First-principles data

SiO₂ (amorphous, surface OH: 4.1 nm⁻²), band of the Hf-N stretch of N bonded to two C and Hf (mixed with the rock of CH3 bonded to N; symmetric N-C stretch of CH3 bonded to N; one mode per cell) at the reacting site before the step O-H* + (O)2Hf(C5H5)(NMe2)* → (O)3Hf(C5H5)* + HNMe2 (earlier: HfCp(NMe2)3 binds at O-H and loses NMe2 as HNMe2, then the grafted group loses NMe2 as HNMe2 to another O-H), 1.5 nm² supercell
functional: r2SCAN+rVV10
remark: such values missed their lab check in r2SCAN+rVV10; one small patch, and a learned potential made the glass
wave number (harmonic): 550 cm⁻¹
harmonic wavenumber with deuterium substituted for hydrogen: 488 cm⁻¹